Simulation summary

Compound & Symmetry & System & Method & Remark & Result \\
\hline
the gas-phase dissociation ZnCp → Zn + Cp & - & - & r2SCAN-D4//ωB97X-D3(BJ) & not checked against measurements & ΔE_diss(0 K) 0.77 eV \\
gaseous BH(NH3) & - & name: amminehydridoboron & binary-encounter-Bethe (BEB) theory on Hartree-Fock orbitals with an ωB97M-V threshold & not checked against measurements; a ground state's spin is unsure & electron-impact total ionization cross section (TICS) at 50 eV 6.72 Å²; electron-impact total ionization cross section (TICS) at 70 eV 6.70 Å²; electron-impact total ionization cross section (TICS) at 100 eV 6.24 Å²; electron-impact total ionization cross section (TICS) at 200 eV 4.69 Å²; electron-impact total ionization cross section (TICS) at 500 eV 2.66 Å²; electron-impact total ionization cross section (TICS) at 1000 eV 1.59 Å² \\
amorphous multicomponent oxide with In, Ga and Zn cations in a mole ratio of 2:1:2 & - & O vacancy (charge +1; the missing O was bonded to 2 In, 1 Ga and 1 Zn; nearest metals Ga at 1.8 Å, Zn at 1.9 Å, In at 2.7 Å, In at 2.8 Å and Zn at 3.3 Å) & r2SCAN & not checked against measurements; a learned potential made the glass; this form is never the stable one in HSE06 & rms width of the whole ESR spectrum from In, Ga and H hyperfine coupling 38.8 mT; standard deviation of the full EPR spectrum due to In, Ga and H hyperfine splittings excluding the largest-contributing nucleus 12.2 mT; effective fraction of the ~160-atom cell over which the spin is delocalised (participation ratio) 0.059 \\
gas-phase reaction TeCl(NHtBu) → TeCl + NHtBu & - & - & a collision-limit estimate on ωB97M(2)//PBE0-D3(BJ) & not checked against measurements; spin-orbit coupling is treated only roughly & log10 of an upper bound on the high-pressure rate constant in s⁻¹ at 200 °C -6.8; log10 of an upper bound on the high-pressure rate constant in s⁻¹ at 300 °C -2.3; log10 of an upper bound on the high-pressure rate constant in s⁻¹ at 400 °C 0.8 \\
clean Cu(111) & - & reaction [C2H5O]* + Hf(NMe2)4 → NMe2* + [C2H5O]Hf(NMe2)3 (Hf(NMe2)4 = tetrakis(dimethylamido)hafnium) at a full inhibitor layer of ethanol (bound by EtOH → C2H5O* + ½ H2; 4.7 per nm²), simulation cell cross-section 1.48 nm² & r2SCAN+rVV10 & not checked against measurements; from a constrained structure, not a true saddle & apparent barrier (transition state vs. separated reactants) -0.14 eV; surface reaction barrier starting from the adsorbed state 0.50 eV \\
phosphosilicate glass (P/Si molar ratio 0.125, simulated as Si32P4O74) & - & reaction P-O + NH3 → P-NH2 + H-O of one molecule with one P-O bond, in the product structure for one 1.58 Å bond of the attacked PO4 unit, selected for low transition-state energy, the leaving O bridging 2 P at an angle of 132° & r2SCAN+rVV10 & the glass is a bond-switching model & q_Bader(attacked P) 3.70 e; Bader effective charge of the departing O atom -1.45 e; Bader charge of the molecule-derived N -1.65 e; q_Bader(transferred H) 0.69 e \\
(111)-oriented CoSi2 with a bare surface ending in the atomic planes Si, Co, Si & - & C atom (in C8H21N2Si; bonded to 2 H, N and C; one of 4 alike) of reacted SiH2(NEt2)2 (split into C8H21N2Si (on Co and Si) and H (on Co)), 0.91 nm⁻² coverage & RPBE ΔSCF on r2SCAN+rVV10 geometries & not checked against measurements; other products may be lower & core-level C 1s binding-energy shift (relative to C bonded to 2 H, N and C in gaseous SiH2(NEt2)2, after adding the adsorbate-free surface's work function) -0.06 eV \\
wurtzite-type ZnO(0001) capacitor with O-terminated RuO2(101) electrodes at zero bias & - & 8 cation planes thick, rutile RuO2 strained to fit the film, abrupt single-domain model & r2SCAN+rVV10 & not checked against measurements; carriers spilled into the film in r2SCAN+rVV10, so barriers and fields reflect a pinned band edge, not the interface & polarization along the film normal for the mid-film geometry at zero electric field, with respect to the layered hexagonal structure 80.7 μC/cm2; D-field in the middle of the film 77.6 μC/cm2 \\
NbRh3 & P63/mmc, hexagonal & - & RPBE + Boltzmann transport & the same calculation in r2SCAN missed its lab check & electron-phonon resistivity at 295 K along [100] 12.4 uOhm cm; ρph along the c axis at 295 K 11.3 uOhm cm; ρph,avg at 295 K (average over directions) 12.0 uOhm cm \\
amorphous multicomponent oxide with In, Ga and Zn cations in a mole ratio of 1:1:2 & - & O atom (neighbours Zn at 1.90 Å (which has 3 O), Zn at 1.98 Å (4 O), Zn at 2.00 Å (4 O), In at 2.24 Å (6 O); 2.55 Å from the defect) at an O vacancy (charge +2; the missing O was bonded to 2 In and 2 Zn; nearest metals Zn at 2.1 Å, In at 2.1 Å, In at 2.5 Å, Zn at 2.7 Å and Zn at 3.3 Å) & HSE06 on r2SCAN geometries & such values missed their lab check; a learned potential made the glass; the sign means little, as η is near 1 & nuclear quadrupole coupling constant C_Q of ¹⁷O -1.66 MHz; quadrupole asymmetry parameter η 0.94 \\
clean Ru(0001) & - & MoF6 adsorbed, simulation cell cross-section 1.01 nm² & r2SCAN+rVV10 & - & shortest Mo–Ru distance between the molecule and the surface (Mo in the molecule, Ru in the surface) 2.47 angstrom; shortest F–Ru distance between the molecule and the surface (F in the molecule, Ru in the surface) 2.12 angstrom; maximum relative elongation of the molecule's Mo–F bonds on adsorption 15 %; net Bader charge on the adsorbed molecule -1.46 e \\
amorphous InGaZnO4 of low density (4.75 g/cm³) & - & Zn atom (bonded to 3 O; to 4 O without the defect; 2.56 Å from the defect) at an O vacancy holding one H (charge +1; as H on metal; the missing O was bonded to 1 Ga and 3 Zn; nearest metals Ga at 1.7 Å, Zn at 2.0 Å, Zn at 2.3 Å, Zn at 2.6 Å and Ga at 3.8 Å) & LAK on r2SCAN geometries & such values missed their lab check; a learned potential made the glass & zinc-67 quadrupolar coupling C_Q 58.6 MHz \\
freestanding (110)-oriented HfO2 thin film 8 cation layers thick, cut from the ferroelectric orthorhombic Pca2_1 phase & - & polarization along c, NH3 adsorbed on both sides, 3 per side per 36 Å² surface cell & PBEsol on r2SCAN+rVV10 geometries & not checked against measurements; some molecules are loosely bound and turn easily; sensitive to the arrangement of H & absolute vacuum-level difference between the two surfaces 0.01 eV \\
formation of HCl* and Zn* from ZnCl* and H* on Rh(111) & - & - & RPBE//rev-vdW-DF2 & this method puts whole depositions too far uphill & reaction energy with each species adsorbed separately 1.57 eV \\
amorphous multicomponent oxide with In, Ga and Zn cations in a mole ratio of 3:2:1 & - & O vacancy (charge +1; the missing O was bonded to 1 In and 2 Ga; nearest metals In at 2.1 Å, Ga at 2.2 Å, Ga at 2.4 Å, Ga at 3.2 Å and In at 3.8 Å) & HSE06 on r2SCAN geometries & not checked against measurements; a learned potential made the glass; this form is never the stable one in HSE06 & rms width of the whole ESR spectrum from In, Ga and H hyperfine coupling 130.5 mT; standard deviation of the full EPR spectrum due to In, Ga and H hyperfine splittings excluding the largest-contributing nucleus 13.2 mT; effective fraction of the ~170-atom cell over which the spin is delocalised (participation ratio) 0.020 \\
Pd5InSe & P4/mmm, tetragonal & DFT-r2SCAN optimised crystal structure & r2SCAN + SOC + Boltzmann transport with a constant mean free path & the same calculation in r2SCAN missed its lab check & weak-field ordinary Hall coefficient at 295 K with the magnetic field along the a axis -5.57 ×10⁻¹⁰ m³/C; ordinary Hall coefficient R0 in the low-field limit (T = 295 K, H ∥ c, negative for electrons) -4.51 ×10⁻¹⁰ m³/C; directional mean of the ordinary Hall coefficient for ωcτ ≪ 1 at 295 K (RH < 0 for electrons) -5.22 ×10⁻¹⁰ m³/C \\
diamond-cubic germanium & - & Ca_Ge & r2SCAN with HSE06 band edges & an unsure finite-size correction; not converged with the cell's size; such peaks were too low in GaN; this method missed its lab check on levels & peak photon energy emitted if electron capture by the 0 charge state is radiative 0.27 eV \\
HCl adsorption on OH- and H-covered Si(100)-2×1, one OH and one H per dimer, all OH on the same side of the row & - & adsorbed without dissociation, 0.85/nm² & ωB97M-V//r2SCAN+rVV10 & not checked against measurements & Ead (negative values indicate attraction to the surface) -0.46 eV \\
Al adatom on Al/Ni-terminated D513 Ni2Al3(11-20) & - & surface reconstruction not considered & RPBE + transition-state theory with r2SCAN vibrations & the same calculation in r2SCAN missed its lab check on pure metals' adatoms; its lowest form is Al on Ni's site plus Ni adatom; this ideal face wouldn't be stable in equilibrium & lg D_defect (D in cm²/s, 300 °C, ⊥ [001]) -10.6 \\
the Si vacancy on Si-terminated MnP-type NiSi(101) & - & top atoms shifted to the lowest form found in the cut's own cell & RPBE & the same calculation in r2SCAN missed its lab check on pure metals' adatoms; this form of the face wouldn't be stable in equilibrium & Em (∥ [010]) 0.26 eV; diffusion activation energy parallel to [010], including the defect formation energy, for the stoichiometric crystal at 300 °C 0.76 eV \\
amorphous multicomponent oxide with In, Ga and Zn cations in a mole ratio of 10:1:1 & - & hydroxyl's O at interstitial H (charge +1) & HSE06 ΔSCF on r2SCAN geometries & a learned potential made the glass; without the cell's charged background, about 0.2 eV higher per unit of positive charge; some sites aren't minima in HSE06; some sites include a lasting rearrangement of the glass & average O 1s binding energy shift of 15 sites with respect to the O average in the defect-free film 1.60 eV; minimum ΔEB(O 1s) over 15 sites, referenced to the mean for O in the defect-free film 0.79 eV; XPS binding-energy shift of O 1s from the oxygen average in the defect-free film (highest value among 15 sites) 2.35 eV; site-averaged O 1s CLS in 2-fold indium coordination (4 sites, site BE minus mean O BE in the defect-free film) 1.48 eV; chemical shift of the O 1s binding energy with respect to its average in the defect-free film, averaged over the 4 O atoms bound to 2 In and 1 Zn 1.69 eV; site-averaged O 1s CLS in 3-fold indium coordination (7 sites, site BE minus mean O BE in the defect-free film) 1.63 eV \\
the gas-phase reaction [GaH2(NEtMe)]2 → 2 GaH2(NEtMe) & - & - & a collision-limit estimate on r2SCAN-D4//PBE0-D3(BJ) & not checked against measurements & log10 of an upper bound on the high-pressure rate constant in s⁻¹ at 200 °C 0.2; log10 of an upper bound on the high-pressure rate constant in s⁻¹ at 300 °C 3.8; log10 of an upper bound on the high-pressure rate constant in s⁻¹ at 400 °C 6.3 \\
neutral Ge–O bond hydrolysis in Ge(OGeH3)(OH)2–OGeH3 (GeO2 cluster model) in water & - & microsolvated by 3 additional waters, in pure water, associative channel & ωB97M-V/SMD//B3LYP-D4 & this method missed its lab check & Gibbs free energy of the reactant complex relative to the separated reactants at 25 °C 13.5 kJ mol⁻¹; Gibbs energy change from the separated reactants to the first intermediate (adduct) at 25 °C 32.7 kJ mol⁻¹; free energy of intermediate 2 (an adduct) with respect to the isolated reactants at 25 °C 66.2 kJ mol⁻¹; G_rel of the 3rd intermediate (adduct, T = 25 °C, zero at isolated reactants) 33.5 kJ mol⁻¹; Gibbs free energy of the fourth transition state (Ge-O bond cleavage) relative to the separated reactants at 25 °C 37.3 kJ mol⁻¹; relative Gibbs energy of the post-reaction complex (25 °C, separated reactants as zero) 18.4 kJ mol⁻¹ \\
Si–N bond-breaking reaction of Si(NH2)3-NH2 (a cluster representing silicon nitride) with HF and H3PO4 in water & - & 3 additional explicit water molecules, 1 M preassociated etchant, associative pathway & ωB97M-V/SMD//B3LYP-D4 & this method missed its lab check; ωB97M-V's Si-N barriers are far below those from measured etch rates & ΔG‡ at 25 °C (maximum rise in G from the reactants or any prior on- or off-path minimum) 108.0 kJ mol⁻¹; log10 of the Eyring rate constant per bond (s⁻¹) at 25 °C and 1 M preassociated etchant -6.1 \\
indium zinc oxide (amorphous, 1 In per 2 Zn) & - & Zn atom (neighbours O at 1.92, 1.94, 2.06 and 2.09 Å; H at 1.94 Å; nearest metal Zn at 2.71 Å; 1.94 Å from the defect) at interstitial H (charge 0; as H on metal; nearest metals Zn at 1.8 Å, Zn at 1.8 Å, Zn at 1.9 Å, Zn at 2.8 Å and In at 3.2 Å) & LAK on r2SCAN geometries & a learned potential made the glass; the isotropic part lacks core polarization; this form is never the stable one in HSE06 & isotropic ⁶⁷Zn hyperfine coupling constant -15.2 MHz; ⁶⁷Zn hyperfine principal value (smallest in magnitude) -8.5 MHz; principal ⁶⁷Zn HFCC (middle in magnitude) -17.2 MHz; largest-magnitude principal value of the ⁶⁷Zn hyperfine tensor -19.8 MHz \\
transition state of the gas-phase oxidative addition Rh(C2H4)Cp + CH4 → RhH(C2H4)(CH3)Cp & - & along the singlet reaction coordinate & ωB97X-D3(BJ) & - & C-H distance (breaking bond) 1.52 angstrom; Mayer bond order for the C-H bond being cleaved 0.35; Rh-C distance (forming bond) 2.14 angstrom; MBO(Rh···C) for the bond being formed 0.66; Rh-H distance (forming bond) 1.55 angstrom; MBO(Rh···H) for the bond being formed 0.61 \\
gas-phase ion-pair formation e⁻ + InH2(SiMe3) → InH(SiMe3)⁺ + H⁻ + e⁻ & - & - & r2SCAN-D4//ωB97X-D3(BJ) & not checked against measurements & thermodynamic threshold energy at 0 K 7.93 eV \\
gaseous B(vinyl)⁻ & - & doublet, anion of: vinylboron & ωB97X-D3(BJ) & - & distance from the boron centre to a ligand carbon atom 1.477 angstrom \\
first intermediate in the aqueous cleavage of the Si-N bond of Si(SiH3)(NH2)2-NHSiH3 (a cluster model of silicon-rich nitride) by HF & - & 3 further explicit waters, etchant at 1 mol/L, associative path; at this point: adduct & ωB97M-V/SMD//B3LYP-D4 & - & Si-N WBO (bond to leaving group) 0.77; IAO partial charge of the central Si 1.42 e; intrinsic atomic orbital (IAO) charge of the departing nitrogen -1.17 e; Wiberg bond index (WBI) for the new Si-F bond 0.43 \\
free-standing 1T-PtS2 monolayer with P at the S site & - & - & HSE06 & such sites, shapes and spins missed their lab check & spin magnetic moment per supercell, charge state -1 0.0 Bohr magnetons; shortest P–Pt interatomic distance at charge -1 2.37 angstrom; Bader partial charge on the P atom, cell charge -1 0.28 e \\
gas-phase dissociative ionization e⁻ + SeCl(NMe2) → Se(NMe2) + Cl⁺ + 2 e⁻ & - & - & B2GP-PLYP-D3(BJ)//ωB97X-D3(BJ) & not checked against measurements & thermodynamic threshold energy at 0 K 15.37 eV \\
Al(CH3)F2 adsorbed on Mo(321) & - & - & optB88-vdW//rev-vdW-DF2 & the same calculation in rev-vdW-DF2 missed its lab check on binding energies & harmonic Gibbs free energy of adsorption at 10 Pa and 200 °C -1.09 eV; harmonic Gibbs free energy of adsorption at 10 Pa and 300 °C -0.82 eV; harmonic Gibbs free energy of adsorption at 10 Pa and 400 °C -0.56 eV \\